{"compound": "HfO2", "space_group": "Pca21", "system": "Al on Hf's site next to a vacancy of O, charge +2, spin 1/2, on the O site with 4 Hf at a mean 2.18 Å, about C1 symmetry, nucleus: O with 1 Al at 1.93 Å and 2 Hf at 2.32 to 2.50 Å, with the most spin", "method": "r2SCAN on HSE06 geometries", "remark": "the electron may be partly the host's own; in a test radical the isotropic part was over 25% off the all-electron value", "a_iso(¹⁷O) [MHz]": -87.3, "¹⁷O dipolar hyperfine coupling T (A∥ = a_iso + 2T) [MHz]": -106}
{"compound": "theta-Al2O3", "system": "H_i-Mg_Al pair, charge -1, spin 1/2, on the Al site with 6 O at a mean 1.93 Å, about C1 symmetry, nucleus: O with 1 H at 1.43 Å, 2 Al at 1.75 to 1.87 Å and 1 Mg at 2.06 Å, 1.43 Å from the atom with the most spin", "method": "r2SCAN on HSE06 geometries", "remark": "this charge is never the stable one; in a test radical the isotropic part was over 25% off the all-electron value", "a_iso(¹⁷O) [MHz]": -181, "¹⁷O dipolar hyperfine coupling T (A∥ = a_iso + 2T) [MHz]": -35.3}